DFT (r2SCAN) gives Ba5Ge3 (space group P4/ncc) an interband ε2 (0.5 eV) of 12, an interband ε2 (0.75 eV) of 9.9, an interband ε2 (1 eV) of 13, an interband ε2 (1.25 eV) of 12, an interband ε2 (1.5 eV) of 12 and an interband ε2 (2 eV) of 15.
DFT (r2SCAN) predicts that SrCo2GaN (space group Cmcm) has a shear modulus of 57.2 GPa, a Young's modulus of 143 GPa, a Poisson ratio of 0.25, a density of 6.43 g/cm³, a hydrostatic bulk modulus of 96.1 GPa and a universal anisotropy index of 0.38.